Calculated properties

- ZrSeTe (space group P3m1, #156), isolated sheet, 2 layers thick: PBE+D3(BJ) average nearest-neighbour interatomic distance 2.754 Å, distance between the outermost atomic planes 9.834 Å, average interlayer distance d 6.551 Å